Simulation summary

clean Al(110) surface after addition of 1.1 Br/nm², recoil ejection of AlBr from the surface, recoil: 2.765 eV to whole AlBr, direction: outward normal, Al-Al bonds to surface: 7, depth of group's Al below highest atom: 2.32 Å, cell: 0.90 nm², temperature: 0 K, one trajectory
functional: r²SCAN molecular dynamics
restoring force on the AlBr group at t = 23.44 fs: 1.16 eV/Å
restoring force on the AlBr group at t = 50.71 fs: 1.36 eV/Å
restoring force on the AlBr group at t = 81.88 fs: 1.12 eV/Å
restoring force on the AlBr group at t = 120.84 fs: 0.70 eV/Å
restoring force on the AlBr group at t = 171.48 fs: 0.50 eV/Å